Calculated properties

Formula	Symmetry	Case	Functional	Remark	Electronic density of states near the Fermi level (within about 0.4 eV) [states/eV per atom]
RhPd2In4	I4/mmm, tetragonal	neutral V_Rh, supercell size: 28 atoms	r²SCAN	-	0.415
La6PSb5	C2/m, monoclinic	Ca_La (site 2 of 2), substitution level 1/18	vdW-DF2	doubtful	0.335
Sc2BiTe	R3m	neutral Bi-on-Sc antisite (site 2 of 2), 28-atom cell	GGA-PBEsol	-	0.581
AgGa3Al	P6_3mc, hexagonal	-	HSE06	doubtful	0.281
MgRh2In	Fm-3m, cubic	Ag_Mg, x_Ag = 25%	LDA	-	0.561
YRhSb	F-43m, cubic	Sc_Y, substitution level 1/8	r²SCAN	-	0.845
V3Mo3B4	C2	-	HSE06	-	0.323
Sr2Zn3Al4Si	P-4m2, tetragonal	-	GGA-PBEsol	-	0.319
Sc12TiIn3	P4/mmm, tetragonal	-	GGA-PBEsol	-	1.399
ScCu4ZnAl2	P4/mmm, tetragonal	Si_Al (8-fold site), substitution level 1/8	r²SCAN+rVV10+SOC	-	0.360
SrCu2Si2	I4/mmm	-	mBEEF	-	0.323
BaLaAl2O6	Fm-3m, cubic	-	AM05	-	0.627